Computed values

kotulskite (PdTe) (P63/mmc) / DFT (PBEsol) / product of resistivity and electron mean free path along the c direction 6.761 10⁻¹⁶ Ω m²